Calculated properties

Ge3As2P [C2/m], neutral Li interstitial, 36-atom cell
functional: r2SCAN+D3(BJ)
calculated widest gap near the Fermi level: 0.657 eV
calculated gap between filled and empty levels: 0.000 eV

ZnTa2O6 [P42/mnm], carbon incorporated on the oxygen sublattice (site 1 of 2), 8.33% C
functional: HSE06
calculated widest gap near the Fermi level: 1.884 eV
calculated gap between filled and empty levels: 1.884 eV
net spin moment of the cell: 2 μB
lab value: undoped ZnTa2O6 (Pbcn): band gap = 4.36 eV